Calculated properties

Task: estimate the B3LYP-D4/C-PCM result for the TS2 structure on the Hf–O cleavage pathway of HfF3-OHf(OH)3 (a molecular model of HfO2) reacting with H3PO4 in water (3 further explicit waters, etchant at 1 mol/L, a path on which the metal first binds the new group; at this point: H transfer).
Answer: internuclear distance of the scissile Hf–O bond to the leaving group 2.118 angstrom and unsigned wavenumber of the imaginary mode 959 1/cm

Q: What does r²SCAN molecular dynamics give for the N primary knock-on atom (PKA) in GaN (No. 186) (wurtzite (B4), 4-fold coordinated by Ga, 192-atom box at 0 K, initial momentum tilted about 3° from [10-10] and 59° from the bond vector toward a neighbor, with the Ga atom 3.7 Å ahead lying 0.5 Å off the recoil axis, one simulation with 20.6 eV transferred to the struck atom)?
A: The distance of the primary knock-on atom (PKA) from its initial position at 292.6 fs is 4.62 angstrom and the distance of the primary knock-on atom (PKA) from its initial position at 439.21 fs is 4.55 angstrom.

Q: What does r2SCAN give for a freestanding 0.71-nm-thick (111)-oriented thin film of Al3Sc (No. 221) (3 atomic planes, ordered array of 3.5 Cl adatoms per nm² on the upper surface, at 300 K, current flow in the [10-1] direction) (remark: not checked against measurements; for the clean film: very sensitive to the Fermi level)?
A: The ballistic conductance relative to the clean film along the same crystal direction is 1.03.

Q: What does rev-vdW-DF2 give for an ordered monolayer of the carboxylic acid C13H26O2 (R-COOH → RCOO* + ½ H2, R = dodecyl) on pristine (10-10) facet of Ru (3.49 × 10¹⁴ molecules/cm², 2 per cell)?
A: The N_gauche in the tails is 0 per cell, the average number of bonds to the surface is 2 per molecule and the average adsorbate–substrate bond length d(O–Ru) is 2.07 angstrom.

Task: estimate the HSE06 on r²SCAN geometries result for an In atom (bonded to 5 O; to 6 O without the defect; 3.30 Å from the defect) at interstitial H (charge -1; as H on metal; nearest metals In at 1.9 Å, In at 2.0 Å, Ga at 2.7 Å, In at 3.1 Å and Zn at 3.2 Å) in amorphous In-Ga-Zn oxide (In:Ga:Zn = 2:3:1) (remark: such values missed their lab check, which had only other elements; a learned potential made the glass; usually not the lowest form at this charge; includes a lasting rearrangement of the glass).
Answer: ¹¹⁵In NMR quadrupolar coupling parameter C_Q -210 MHz

Q: What does PBEsol give for a single Nb adatom on Ir(100) (remark: the same calculation in r2SCAN+rVV10 missed its lab check on metal adatoms)?
A: The adatom binding energy relative to the free atom (negative = bound) is -8.828 eV.

Task: estimate the PBE0-D3(BJ) on r²SCAN+rVV10 geometries result for one Ar atom in vitreous ZrSiO4 (at one cell's bottleneck, in a ring of 5 Zr, 4 Si and 9 O atoms, centred 1.83 Å from the nearest atom of the undisturbed glass, closest contact Ar to O 2.57 Å) (remark: not checked against measurements; a learned potential made the glass; bonds of the glass change).
Answer: permeation activation energy E_P (maximum along the most favorable pathway through the glass, measured from the free gas) 1.76 eV and diffusion barrier (highest point on the lowest-barrier path through the glass, relative to the lowest-energy site) 1.37 eV

Task: estimate the harmonic transition-state theory on RPBE//rev-vdW-DF2 result for the reaction MoO2(acac)2* → MoO2(CH3C(O)CC(CH3)O)(acac)* + H* on Mo(110) precovered with 24.0 B per nm² (1.75 nm² cell, acac: acetylacetonate) (remark: the barrier may be too high, as the path starts above the reactants' lowest state; the search may have missed a lower arrangement of the layer; may be too fast, as any rise to the separated fragments isn't counted).
Answer: log10 of the fraction of gas-phase collisions with the surface that lead to reaction at 300 °C -13.9

Q: What does DD-PBE0 on HSE06 geometries give for Ca on Al's site next to Zn on Al's site in α-Al2O3 (R-3c) (charge -1, spin 1/2, about C1 symmetry, nucleus: Al with 6 O at 1.85 to 1.98 Å, 1.85 Å from the atom with the most spin)?
A: The ²⁷Al C_Q is -2.16 MHz and the ∫(ρ↑ − ρ↓) dV over the atom's Voronoi cell is -0.005 electrons.

Task: estimate the r²SCAN+rVV10 result for a single Al atom adsorbed on Ni(100) (remark: this method missed its lab check on metal adatoms).
Answer: adatom binding energy relative to the free atom (negative = bound) -4.618 eV

Task: estimate the transition-state theory on HSE06-D3(BJ)//r²SCAN+rVV10 with a ωB97M-V cluster correction result for the etch step (*O)2SiF2 + ClF3(g) → (*O)SiF3 + *OClF2 (ClF3 breaking the Si-O back bond; once the site has reacted with 1 HF) on a-SiO2 (4.1 OH/nm²) (Si center, neighbors before reaction F (1.57 Å), F (1.58 Å), O (1.60 Å) and O (1.61 Å), scission of the 1.61 Å bond, 1.45 nm² cell) (remark: r2SCAN+rVV10 missed its lab check on barriers; a higher saddle may lie on the way; a lower path may exist; one patch of a glass that a learned potential made; one site of one small amorphous model; the surface is metastable, as it has a lower form).
Answer: log₁₀[r(1 Torr, 25 °C)/s⁻¹] for reaction from the gas phase (r per free site) -2.6, log₁₀[r(1 Torr, 250 °C)/s⁻¹] for reaction from the gas phase (r per free site) -1.4, log₁₀[r(1 Torr, 600 °C)/s⁻¹] for reaction from the gas phase (r per free site) -0.6, log10(k/s⁻¹) for barrier crossing from the adsorbed state at 25 °C 2.6, log10(k/s⁻¹) for barrier crossing from the adsorbed state at 250 °C 6.5 and log10(k/s⁻¹) for barrier crossing from the adsorbed state at 600 °C 8.6

Q: What does harmonic transition-state theory on rev-vdW-DF2 give for the reaction SiBr4* → SiBr3* + Br* on Si-terminated Mo3Si(110) precovered with 11.8 Si per nm² (1.35 nm² cell) (remark: this method missed its lab check on clean surfaces' barriers; the saddle is mainly another motion than the bond's breaking)?
A: The log₁₀ of the forward rate constant k_f (s⁻¹) at 200 °C is 8.5, the log₁₀ of the forward rate constant k_f (s⁻¹) at 300 °C is 9.2, the log₁₀ of the forward rate constant k_f (s⁻¹) at 400 °C is 9.7 and the log10 of the fraction of gas-phase collisions with the surface that lead to reaction at 300 °C is -2.7.

Task: estimate the r²SCAN on r²SCAN+rVV10 geometries result for 2H-MoS2 (space group P63/mmc) with Ta replacing 3.12% of the Mo atoms (5.8×10²⁰ cm⁻³) (layered bulk, neutral dopants in a periodic supercell, undoped r2SCAN+rVV10 lattice parameters, without SOC) (remark: the same calculation in HSE06 missed its lab check).
Answer: calculated shift in bandgap energy from the undoped to the doped crystal (host-like band edges) -0.033 eV

Q: What does r2SCAN give for a beryllium interstitial defect (Be_{i}) in CW (No. 187)?
A: The Bader charge on Be is 1.44 e, the magnetic moment on the Be atom is 0 μ_B, the V_rel is 5.5 Å^3 and the minimum Be-C distance is 1.72 angstrom.

Q: What does r2SCAN give for substitutional Bi on the P site at the P-core 30° Shockley partial in InP (No. 216) (Burgers vector 1/6⟨112⟩, line along ⟨110⟩, glide plane (111), core structure: glide set, with its core atoms paired along the line, one defect per 16.7 Å of line) (remark: not checked against measurements)?
A: The Fermi level above the bulk VBM at which the defect at the core changes between charge states 0 and -2 is 0.94 eV.

Q: What does r2SCAN give for an O atom (bonded to 3 Ga; 3.30 Å from the defect) at an O vacancy (charge +2; the missing O was bonded to 2 Ga and 2 Zn; nearest metals Ga at 2.1 Å, Ga at 2.3 Å, Zn at 2.4 Å, Zn at 2.7 Å and Ga at 3.6 Å) in amorphous Ga-Zn oxide (Ga:Zn = 2:1) (remark: not checked against measurements; a learned potential made the glass; without the cell's charged background, about 0.2 eV higher per unit of positive charge; with the core hole its sign may differ)?
A: The initial-state oxygen 1s core-electron binding energy minus its mean value in the film without defects is 0.12 eV and the defect-induced initial-state shift in the O 1s binding energy of the same atom is -0.95 eV.

Q: What does PBEsol give for the band of the wag of NH2 bonded to two Hf (mixed with the twist of NH2 bonded to two Hf; 2 modes per cell) at the reacting site before the step N-H* + MoO2Cl2 → N-MoO2Cl* + HCl on aminated monoclinic HfO2(001) covered with bridging NH2 (3.8 per nm²) and bridging OH (3.8 per nm²) (slab model with a cell area of 1.1 nm²) (remark: not checked against measurements)?
A: The infrared intensity per cell for polarization perpendicular to the surface is 2.7 km/mol.

Q: What does HSE06 give for near-interfacial V_O defect with one S atom added, a-HfO2 on a-InGa3Zn2O8 (within non-crystalline HfO2, 0.2 Å from interface no. 1) (remark: one site in one model; the passivant doesn't stay bonded at the defect)?
A: The total spin moment in charge state +6 is 0.00 μ_B, the S–O bond length, the shortest bond of the S atom, in charge state +6 is 1.522 angstrom and the IAO partial charge on S (charge state +6) is 1.68 e.

Task: estimate the r2SCAN result for interstitial Ag in luzonite Ga3AlAs4 (P-43m) (an ordered alloy) (remark: the guest may have taken a host atom's site).
Answer: nearest-neighbour Ag–As distance, charge state -1 2.42 angstrom

Task: estimate the LAK on r²SCAN geometries result for an O atom (bonded to 4 In at 2.15 to 2.28 Å) in amorphous-phase In2O3 (quenched structure 6, no defects) (remark: such values missed their lab check; a learned potential made the glass).
Answer: ¹⁷O quadrupolar coupling constant C_Q 2.09 MHz

Q: What does HSE06 (relaxed in HSE06) + transition-state theory with r²SCAN prefactors give for interstitial H in amorphous In-Y oxide (In:Y = 5:1) (mean over sites) (remark: a learned potential made the glass; not checked against measurements)?
A: The log10 proton-transfer rate constant (s⁻¹) at 100 °C, O–H···O → O···H–O, lowest-barrier hop, q = +1 is 4.8 and the log10 proton-transfer rate constant (s⁻¹) at 250 °C, O–H···O → O···H–O, lowest-barrier hop, q = +1 is 7.2.

Q: What does RPBE on rescaled r²SCAN geometries give for interstitial C in TaN (P-62m) (C takes a site of N and pushes that atom out, under 1 bar each of CH4 and H2, if no compound forms) (remark: not checked against measurements; the lowest interstitial has a host atom off its site, which may take a high barrier to reach; in the undisturbed crystal it would dissolve less, bind to vacancies much more strongly and perhaps move faster)?
A: The log10 of the carbon solubility (atoms per host atom) at 100 °C is -34.0, the log10 of the carbon solubility (atoms per host atom) at 400 °C is -16.3 and the log10 of the carbon solubility (atoms per host atom) at 800 °C is -7.9.

Task: estimate the PBEsol ΔSCF on r²SCAN+rVV10 geometries result for a surface O atom (bonded to 3 Pt, and to Si of the adsorbate; 0.2 Å above the adsorbate-free surface's top heavy atom) beside reacted SiMe3Cl (split into C3H9Si (on O) and Cl (on Pt)) on Pt(111), with a quarter layer of O in fcc hollows (2×2) (coverage 0.94 per nm²) (remark: its lab check passed, but had no case like this; other products may be lower).
Answer: O 1s core-level binding energy relative to E_F (calibrated against one experimental peak) 530.61 eV

Task: estimate the optB88-vdW on rev-vdW-DF2 geometries result for an ordered monolayer of the aminosilane C22H49NSi (O-H* + R-SiMe2(NMe2) → O-SiMe2R* + HNMe2, R = octadecyl) on hydroxylated wurtzite ZnO(0001), with 5.6 bridging OH per nm² (2.22 × 10¹⁴ molecules/cm², 2 per cell) (remark: not checked against measurements; the polar slab has an unscreened field).
Answer: energy change per molecule on reaction of the gas with the uncoated surface (negative if energy is released) -2.78 eV